Computed values

Crystal  Space group  Method  Smallest vertical gap to the next band up among states near the conduction band edge [eV]  Lightest principal electron mass [m0]  Heaviest principal electron mass [m0]  Magnitude of the exchange splitting of the conduction band edge [eV]  CB to CB+1 separation ΔE at the CBM k-point [eV]  Smallest energy separation to the next band among states near the valence band maximum [eV]
Sr3Ga3N5  P-1  r²SCAN+rVV10  1.57  0.21  0.27  0.00  1.78  0.14
BiScS3  R3c  r²SCAN+rVV10  0.00  0.55  1.66  0.00  0.16  0.23
Mg2HgCdSe4  I-42m  r²SCAN+rVV10  2.14  0.15  0.18  0.00  2.21  0.00